With r2SCAN+rVV10, we obtain for the reaction Mg-O + H2O → Mg-OH + H-O of one molecule with one Mg-O bond in MgAl₂O₄ (amorphous) (at one 2.05 Å bond picked as typical, with the attacked Mg bonded to 5 O, and the leaving O to 3 Al and 1 Mg at angles of 96°, 111° and 114° to the bond, at the transition state) (remark: a learned potential made the glass; other bonds change too; the attacked bond doesn't fully break) a d(Mg–O) between the attacked and leaving atoms of 2.22 Å, a distance from the molecule-derived O to the attacked Mg site of 2.68 Å, a d(O_molecule–H_transferred) of 1.20 Å and a distance between the leaving O and the transferred H of 1.18 Å.

Calculations on the reaction Mg-O + H2O → Mg-OH + H-O of one molecule with one Mg-O bond in MgSiO₃ (amorphous) (at one 1.99 Å bond picked as typical, with the attacked Mg bonded to 5 O, and the leaving O to 1 Si and 2 Mg at angles of 121° and 145° to the bond, with the molecule beside it, before it reacts) with r2SCAN+rVV10 (remark: a learned potential made the glass; other bonds change too) yield a d(Mg–O) between the attacked and leaving atoms of 2.05 Å, a distance from the molecule-derived O to the attacked Mg site of 3.42 Å, a d(O_molecule–H_transferred) of 0.99 Å and a distance between the leaving O and the transferred H of 1.80 Å.

Calculations on the reaction Mg-O + H2O → Mg-OH + H-O of one molecule with one Mg-O bond in CaMgSi₂O₆ (amorphous) (at one 2.02 Å bond picked for a low transition state and for a low product, with the attacked Mg bonded to 5 O, and the leaving O to 1 Si, 1 Mg and 1 Ca at angles of 88° and 118° to the bond, with the molecule beside it, before it reacts) with r2SCAN+rVV10 (remark: a learned potential made the glass; other bonds change too) yield a d(Mg–O) between the attacked and leaving atoms of 2.09 Å, a distance from the molecule-derived O to the attacked Mg site of 2.83 Å, a d(O_molecule–H_transferred) of 0.99 Å and a distance between the leaving O and the transferred H of 1.79 Å.